First-principles data

[derived from first-order quasi-harmonic phonons in HSE06 (with r²SCAN's k-mesh correction)] InAlSb2 in P-4m2: mean linear CTE mismatch with 17 × 10⁻⁶/K at 300 K (HSE06) = 11.89 ×10⁻⁶ K⁻¹
[derived from first-order quasi-harmonic phonons in HSE06 (with r²SCAN's k-mesh correction)] orthorhombic Al2InN3 in Cmc21, #36: mean linear CTE mismatch with 17 × 10⁻⁶/K at 300 K (HSE06) = 13.66 ×10⁻⁶ K⁻¹
[derived from first-order quasi-harmonic phonons in HSE06 (with r²SCAN's k-mesh correction)] fluorite calcium fluoride: mean linear CTE mismatch with 17 × 10⁻⁶/K at 300 K (HSE06) = 3.73 ×10⁻⁶ K⁻¹
[derived from first-order quasi-harmonic phonons in HSE06 (with r²SCAN's k-mesh correction)] trigonal CdMg2O3 in P-3m1, #164: mean linear CTE mismatch with 17 × 10⁻⁶/K at 300 K (HSE06) = 4.88 ×10⁻⁶ K⁻¹